1. monoclinic K₄HgO₃ (potassium mercury oxide) in C2/m: DD-r2SCANH with spin-orbit coupling bandgap difference (lowest direct − fundamental, DD-r2SCANH) 0.10 eV
2. KAg3S2 in C2/m: DD-r2SCANH with spin-orbit coupling bandgap difference (lowest direct − fundamental, DD-r2SCANH) 0.08 eV
3. trigonal RbAu₃S₂ (rubidium gold sulfide) in P3̄m1: DD-r2SCANH with spin-orbit coupling bandgap difference (lowest direct − fundamental, DD-r2SCANH) 0.22 eV
4. tetragonal LiTlO₂ (lithium thallium oxide) in I4₁/amd: DD-r2SCANH with spin-orbit coupling bandgap difference (lowest direct − fundamental, DD-r2SCANH) 1.27 eV
5. monoclinic K₂TlAc₃Se₆ (potassium thallium actinium selenide) in C2/m: DD-r2SCANH with spin-orbit coupling bandgap difference (lowest direct − fundamental, DD-r2SCANH) 0.28 eV
6. rhombohedral LaAlO₃: DD-r2SCANH with spin-orbit coupling bandgap difference (lowest direct − fundamental, DD-r2SCANH) 0.02 eV
7. triclinic Sr₃P₄O₁₃ in P1: DD-r2SCANH with spin-orbit coupling bandgap difference (lowest direct − fundamental, DD-r2SCANH) 0.02 eV
8. rhombohedral PbSnF₆ (lead tin fluoride) in R3̄: DD-r2SCANH with spin-orbit coupling bandgap difference (lowest direct − fundamental, DD-r2SCANH) 0.42 eV
9. Sr3GeO5 in I4cm: DD-r2SCANH with spin-orbit coupling bandgap difference (lowest direct − fundamental, DD-r2SCANH) 0.00 eV
10. Rb2AlF5 in P4/mmm: DD-r2SCANH with spin-orbit coupling bandgap difference (lowest direct − fundamental, DD-r2SCANH) 0.06 eV
11. rhombohedral Na₃BiZnS₄ (sodium bismuth zinc sulfide) in R3m: DD-r2SCANH with spin-orbit coupling bandgap difference (lowest direct − fundamental, DD-r2SCANH) 0.13 eV
12. triclinic MgSO₄·5H₂O in P1̄: DD-r2SCANH bandgap difference (lowest direct − fundamental, DD-r2SCANH) 0.05 eV
13. hexagonal Ba₅Ta₂O₉Cl₂ in P6₃/mmc: DD-r2SCANH with spin-orbit coupling bandgap difference (lowest direct − fundamental, DD-r2SCANH) 0.00 eV
14. Cs2HgTa2O7 in Imm2: DD-r2SCANH with spin-orbit coupling bandgap difference (lowest direct − fundamental, DD-r2SCANH) 0.50 eV
15. monoclinic LaSBr in P2₁/c: DD-r2SCANH with spin-orbit coupling bandgap difference (lowest direct − fundamental, DD-r2SCANH) 0.06 eV
16. TlSe-type TlInS2 in I4/mcm: DD-r2SCANH with spin-orbit coupling bandgap difference (lowest direct − fundamental, DD-r2SCANH) 0.00 eV
17. rhombohedral La₂MnH₇ (lanthanum manganese hydride) in R3̄m: DD-r2SCANH with spin-orbit coupling bandgap difference (lowest direct − fundamental, DD-r2SCANH) 0.15 eV
18. tetragonal CaCu₂S₂ (calcium copper sulfide) in I4₁/amd: DD-r2SCANH with spin-orbit coupling bandgap difference (lowest direct − fundamental, DD-r2SCANH) 0.00 eV
19. LiPbOCl in C2/m: DD-r2SCANH with spin-orbit coupling bandgap difference (lowest direct − fundamental, DD-r2SCANH) 0.27 eV
20. orthorhombic KGeCl₃ in P2₁2₁2₁: DD-r2SCANH with spin-orbit coupling bandgap difference (lowest direct − fundamental, DD-r2SCANH) 0.01 eV
21. orthorhombic Cs₂HfO₃ (cesium hafnium oxide) in Cmcm: DD-r2SCANH with spin-orbit coupling bandgap difference (lowest direct − fundamental, DD-r2SCANH) 0.00 eV
22. wurtzite MgSe: DD-r2SCANH with spin-orbit coupling bandgap difference (lowest direct − fundamental, DD-r2SCANH) 0.00 eV
23. monoclinic Al₂B₂P₂O₁₁ in C2: DD-r2SCANH bandgap difference (lowest direct − fundamental, DD-r2SCANH) 0.00 eV
24. orthorhombic GaNbO₄ (gallium niobium oxide) in Pnc2: DD-r2SCANH with spin-orbit coupling bandgap difference (lowest direct − fundamental, DD-r2SCANH) 0.10 eV
25. orthorhombic Sr₃Pb₂O₇ (strontium lead oxide) in Cmc2₁: DD-r2SCANH with spin-orbit coupling bandgap difference (lowest direct − fundamental, DD-r2SCANH) 0.00 eV
26. B3O4F in Ama2: DD-r2SCANH bandgap difference (lowest direct − fundamental, DD-r2SCANH) 0.11 eV
27. orthorhombic TlNbO₃ (thallium niobium oxide) in Ima2: DD-r2SCANH with spin-orbit coupling bandgap difference (lowest direct − fundamental, DD-r2SCANH) 0.80 eV
28. Na2PtSe2 in Cmc21: DD-r2SCANH with spin-orbit coupling bandgap difference (lowest direct − fundamental, DD-r2SCANH) 0.45 eV
29. monoclinic Li₂B₄O₇ in C2: DD-r2SCANH bandgap difference (lowest direct − fundamental, DD-r2SCANH) 0.02 eV
30. α-Mg₂C₃: DD-r2SCANH bandgap difference (lowest direct − fundamental, DD-r2SCANH) 1.07 eV
31. monoclinic Na₂ZrS₃ (sodium zirconium sulfide) in C2/m: DD-r2SCANH with spin-orbit coupling bandgap difference (lowest direct − fundamental, DD-r2SCANH) 0.17 eV
32. tetragonal Li₂BaSnS₄ (lithium barium tin sulfide) in I4̄2m: DD-r2SCANH with spin-orbit coupling bandgap difference (lowest direct − fundamental, DD-r2SCANH) 0.00 eV